First-principles data

At the hybrid DFT (HSE06) level, the BiCuSF2 (100) surface (space group #63) (5.8 Å slab) shows a calculated band gap of 3.41 eV.

At the hybrid DFT (HSE06) level, Cr replacing Mo (site 1 of 3) in SnMo3S7Te (space group #156) (site fraction 1/9) (remark: doubtful: it includes the strain energy of another functional's geometry) shows a substitution energy of 1.54 eV.

At the BEEF-vdW level, the (001) surface of NbVMo3 (space group Cmcm) (6.6 Å film) shows a density of states within about 0.2 eV of the Fermi level of 1.130 states/eV per atom.

At the DFT (PBEsol) level, a neutral Ba monovacancy (site 1 of 2) in Ru2ZrBa3O9 (space group #194) (supercell size: 30 atoms, reference: pure elements) shows a defect formation energy of 5.97 eV.

According to optB86b-vdW, Pb substituting for Ga in BaIrGa2 (space group P63/mmc) (1 in 16) has a density of states within about 0.4 eV of the Fermi level of 0.667 states/eV per atom.

At the hybrid DFT (HSE06) level, Ag replacing Zn (6-fold site) in Zn8PtCa3 (space group #166) (site fraction 1/32) shows a density of states within about 0.4 eV of the Fermi level of 0.370 states/eV per atom.

At the rMS-RPBEl level, the Ni7Nb2 (001) surface (space group #12) (17.6 Å slab) (remark: doubtful: it includes the strain energy of another functional's geometry) shows a surface energy of 2.49 J/m2.

According to HSE06+D3, a sheet of TiHf2S5Se (space group #8) (1 ML) has an electron affinity of 5.20 eV.

At the HSE06+D3(BJ) level, a neutral Ga monovacancy (site 2 of 2) in GaAlN2 (space group #156) (periodic cell with 32 atoms) shows a calculated gap between filled and empty levels of 0.523 eV, a net spin moment of the cell of 3 μB and a largest spin moment on one atom of 0.512 μB.

According to MVS, Si replacing Al in AlGaInSb3 (space group #38) (site fraction 1/4) has a density of states within about 0.4 eV of the Fermi level of 0.293 states/eV per atom.

At the DFT (r2SCAN) level, Cd replacing Mg in AgLaMgCa (space group #99) (site fraction 1/8) shows a substitution energy of -0.56 eV.

At the DFT (r2SCAN) level, the Al2ZnBa (11-20) surface (space group #166) (8.6 Å slab) shows a mean distance to the nearest neighbour of 2.823 Å, a distance between the film's outermost nuclei of 7.029 Å and a shortest distance between two atoms of 2.544 Å.

According to HISS, the CrVTaC2 (11-20) surface (space group #160) (4.5 Å slab) has a calculated band gap of 0.00 eV.

According to DFT (r2SCAN), Ir replacing Sr in SrSnO3 (strontium tin oxide) (space group #74) (site fraction 1/8) has a substitution energy of 10.46 eV.

At the DFT (PBEsol) level, a neutral Sn monovacancy in SnYb2Ge2 (space group #127) (periodic cell with 30 atoms) (remark: doubtful: the average over energy may be far from the value at the Fermi level itself, and can even change the other way) shows a density of states within about 0.4 eV of the Fermi level of 4.436 states/eV per atom.

According to PET-OMat-S (machine-learned potential), GaIn5N4Sb2 (space group #8) has a shear modulus (Hill average) of 27.61 GPa, a Young's modulus (Hill average) of 73.98 GPa and a Poisson's ratio (Hill average) of 0.340.

At the HSE12 level, the AlGa2Ni3 (110) surface (space group #123) (4.0 Å slab) shows a work function of 4.82 eV.

At the PET-OMAD-S (machine-learned potential) level, Pd6TeS5 (space group #155) (remark: doubtful: the cell and its end members may not have kept one structure) shows an energy of mixing from PdTe and PdS in the P63/mmc structure of 35.70 meV/atom.

At the MS2 level, 1T-HfS2 (space group P-3m1) (remark: doubtful: it includes the strain energy of another functional's geometry) shows an energy of formation of -1.68 eV/atom.

According to vdW-DF-C09, Ni5PdCo2 (space group #160) has a density of states within about 0.4 eV of the Fermi level of 1.375 states/eV per atom, a spin polarisation near the Fermi level of -63.23 % and a largest spin moment on one atom of 1.704 μB.

At the DFT (r2SCAN) level, CuRh4Sc3 (space group #166) shows a lattice constant a of 4.436 Å and a lattice constant c of 21.73 Å.

According to rev-vdW-DF2, a sheet of Zr2SSe3 (space group #31) (4 ML) has a calculated band gap of 0.42 eV.

At the DFT (r2SCAN) level, Zn6Au3La2 (space group #157) shows a lattice constant a of 7.705 Å and a lattice constant c of 4.294 Å.

At the LDA+SOC level, a (111) film of YbIn3 (about 8 Å thick, with Pb for the outermost In) shows a calculated band gap of 0.00 eV.